{"formula": "CuCa₂O₂Cl₂ (100) surface", "sg": "I4/mmm", "case": "9.6 Å thick", "xc": "r2SCAN+D3(BJ)", "remark": "doubtful", "work function [eV]": 4.5}
{"formula": "InPt₄", "case": "(100)-oriented slab, parent-cubic {310} orientation, thickness of about 9 Å, with replacement of the outermost platinum by palladium", "xc": "TM", "work function [eV]": 4.7}
{"formula": "AgAlS2", "sg": "P3m1", "case": "Te substituting for S (4-fold site), 5.56% Te", "xc": "HSE06", "lattice constant a [Å]": 3.554, "lattice constant c [Å]": 6.915, "mean distance from the doped site to its 4 nearest neighbours [Å]": 2.607, "change in volume per atom [%]": 2.813}
{"formula": "ZnAuPd₂ (110) surface", "sg": "Fm3̄m", "case": "6.6 Å thick", "xc": "r2SCAN", "density of states within about 0.2 eV of the Fermi level [states/eV per atom]": 0.276}